Calculated properties

Formula, Symmetry, Functional, Remark, Surface energy [J/m2]
hexagonal GeSb4Te7 (10-13) surface, P-3m1, r2SCAN+rVV10, -, 0.38
Al2Te2Se (110) surface, Cc, r2SCAN+rVV10, perhaps lowered by a distortion, 0.49
AgInSeS (101) surface, I212121, r2SCAN+rVV10, -, 0.51
Cu2GeTe2S (13-3) surface, Cc, r2SCAN+rVV10, -, 0.47